First-principles data

tetragonal Cu2CdGeTe4 (I-42m, tetragonal) was studied in r2SCAN + spin-orbit coupling (remark: The undoped crystal's own electrons and holes change the coefficient by 10 μV/K or more up to 10¹⁹ per cm³ at 300 K, up to 10²⁰ at 600 K and up to 10²⁰ at 900 K, and the second set's often at heavier doping and lower temperature too. Those values, of which some even have their sign reversed, hang on the gap, and on giving electrons and holes the same relaxation time. r2SCAN usually makes a gap too narrow. HSE06 gives these bands a gap of 0.48 eV), where its undoped Seebeck coefficient (a, 300 K) equals -62 μV/K, its undoped Seebeck coefficient (a, 600 K) equals -56 μV/K, its undoped Seebeck coefficient (a, 900 K) equals -42 μV/K, its undoped Seebeck coefficient (c, 300 K) equals -19 μV/K, its undoped Seebeck coefficient (c, 600 K) equals -11 μV/K and its undoped Seebeck coefficient (c, 900 K) equals 9 μV/K.